1. O vacancy with 2 La in place of 2 Hf beside it near the interface of amorphous HfO2 on monolayer WS2, 1.1 Å into the amorphous HfO2 from interface 1: HISS (remark: one site in one model; one charge is only metastable; a nearby site is lower; a lower state of another sort isn't counted; the same calculation in HSE06 missed its lab check) transition level above valence band of monolayer WS2 (+1/0) -0.62 eV